## cadmium indium aluminum oxide (CdInAlO4) [Imma]
MACE-MPA-0 (machine-learned potential) results
compression modulus: 142 GPa

## Hg2SSe [P-4m2]
AM05 results
compression modulus: 52 GPa